NiPt<sub>3</sub>Ta in C2/c, (0 0 1) surface plane, d<sub>slab</sub> = 8.9 Å by DFT (r2SCAN) -> E<sub>surf</sub> 2.12 J/m2
C<sub>5</sub>Hf<sub>3</sub>NbV in Imm2 by hybrid DFT (HSE06) -> computed energy band gap 0.00 eV